| Formula | Space group | Method | Remark | Result |
|---|---|---|---|---|
| P-3m1 La2O3(01-11) on Pna21 MgSiN2(010) | - | r2SCAN+rVV10 with HSE06 band edges | - | VBM of La2O3 relative to MgSiN2 -0.680 eV; CBM of La2O3 relative to MgSiN2 -0.994 eV |
| P63/mmc SrIn2P2(0001) on R-3m GeSb2Te4(0001) | - | r2SCAN+rVV10 with HSE06 band edges | - | VBM of SrIn2P2 relative to GeSb2Te4 -0.0629 eV; CBM of SrIn2P2 relative to GeSb2Te4 0.712 eV |
| Cd0.5Hg0.5S/Cd0.125Mg0.875S0.9375Se0.0625 interface grown on Cd0.5Hg0.5S(110) | - | HSE06 + spin-orbit coupling | - | CBM of Cd0.125Mg0.875S0.9375Se0.0625 relative to Cd0.5Hg0.5S 1.55 eV; VBM of Cd0.5Hg0.5S relative to Cd0.125Mg0.875S0.9375Se0.0625 0.797 eV; calculated band gap of Cd0.5Hg0.5S 1.16 eV; calculated band gap of Cd0.125Mg0.875S0.9375Se0.0625 3.51 eV |
| P4/nmm BiOF(001) grown on Pm-3m Sr3BiN(100) | - | r2SCAN+rVV10 | - | ideal work of separation (W_sep) 0.911 J/m2; shortest distance across the interface 2.11 angstrom; interface dipole Δ 2.07 eV |
| (10-12)-oriented SrCa2O3 surface | P-3m1, trigonal | r2SCAN | - | surface energy γ 0.7 J/m2 |
| Pnma NiGe(001) grown on Fm-3m Au(110), coincidence cell 4 | - | r2SCAN+rVV10 | - | ideal work of separation (W_sep) 2.11 J/m2; shortest distance across the interface 2.43 angstrom; work function of NiGe minus that of Au -0.466 eV |
| Pm-3m CuAu3(100) grown on Fm-3m MnSe(100) | - | r2SCAN+rVV10 | - | shortest distance across the interface 2.55 angstrom; interface dipole Δ 0.926 eV |
| ZnO/Mg0.0625Cd0.125Zn0.8125O interface grown on ZnO(0001) | - | HSE06 + spin-orbit coupling | this method failed a lab check: barrier for holes | VBM of ZnO relative to Mg0.0625Cd0.125Zn0.8125O -0.0423 eV |